First-principles data

Crystal  Symmetry  System  Method  E_f [eV]
Mn4Ta2O9  P-3c1  neutral missing oxygen atom, Wyckoff position 6f at (0.28, 0, 0.25), in the O-rich limit  r2SCAN+U  5.8
α-Zn2V2O7  -  neutral missing oxygen atom, 8f site at (0.22, 0.42, 0.11), O-rich conditions  DFT-r2SCAN  4.0
β′-As2Te3  -  neutral missing tellurium atom, in the tellurium-rich limit, 2e position at fractional coordinates 0.77, 0.25, 0.35  r2SCAN+rVV10  0.9
orthorhombic perovskite LaScO3  -  neutral missing scandium atom, Sc-rich conditions  DFT-r2SCAN  13.9
Pd7Ga3  C2/m  neutral missing gallium atom, Ga-rich chemical potentials, position 4i, (x, y, z) = (0.19, 0, 0.16)  DFT-r2SCAN  2.5
AgNbO(SeO3)2  Cmcm  neutral missing oxygen atom, 8g site at (0.15, 0.04, 0.25), under O-rich conditions  r2SCAN+rVV10  2.3
Ca2AuN  Cmcm  neutral missing nitrogen atom, N-rich conditions  DFT-r2SCAN  1.3
AgInSeS  Cc  neutral missing indium atom, In-rich conditions  r2SCAN+rVV10  4.1
LiNbO3-type LiTaO3  -  neutral missing oxygen atom, O-rich conditions  DFT-r2SCAN  6.9
ordered AgGa0.5Al0.5O2  P-3m1  neutral missing silver atom, Ag-rich conditions  DFT-r2SCAN  1.5
MgS2O7  P-1  neutral missing magnesium atom, Wyckoff position 1h (0.5, 0.5, 0.5), in the Mg-rich limit  DFT-r2SCAN  11.3
ZnBe3O4  I-42m  neutral missing beryllium atom, 2b site (0, 0, 0.5), under Be-rich conditions  DFT-r2SCAN  8.5
SrIn  Fdd2  neutral In vacancy, site 16b at 0.12 0.21 0.96, In-rich  DFT-r2SCAN  1.7
MnP-type ZrTe  -  neutral missing tellurium atom, Te-rich conditions  DFT-r2SCAN  4.1
CuPdP2O7  C2/c  neutral missing oxygen atom, 8f site at (0.12, 0.16, 0.4), O-rich conditions  DFT-r2SCAN  3.3
AuPS4  P-1  neutral missing sulfur atom, S-rich chemical potentials, position 2i, (x, y, z) = (0.33, 0.97, 0.83)  r2SCAN+rVV10  1.4
MgIr3Si7  R-3c  neutral missing magnesium atom, Mg-rich conditions  DFT-r2SCAN  2.5
La3MgBi5  P6_3/mcm  neutral missing bismuth atom, 4d position, fractional coordinates 1/3, 2/3, 0, bismuth-rich environment  r2SCAN+rVV10  0.9
ordered W0.75Mo0.25S2  P-6m2  neutral missing tungsten atom, 1a site (0, 0, 0), W-rich conditions  r2SCAN+rVV10  6.8
L10 MnIr  -  neutral missing iridium atom, Ir-rich conditions  DFT-r2SCAN  2.5
Pb4(CO3)Cl6·H2O  P2_1/m  neutral missing oxygen atom, in the oxygen-rich limit, 2e position at fractional coordinates 0.75, 0.25, 0.57  r2SCAN+rVV10  3.5
Pr3UO6Cl3  P63/m  neutral Pr vacancy, Pr-rich  DFT-r2SCAN  12.5
TiW3  P4/mmm  neutral missing tungsten atom, in the tungsten-rich limit, 2e position at fractional coordinates 0, 0.5, 0.5  DFT-r2SCAN  3.3
ordered ZnGe0.5Si0.5P2  I-4  neutral missing phosphorus atom, P-rich conditions  DFT-r2SCAN  2.9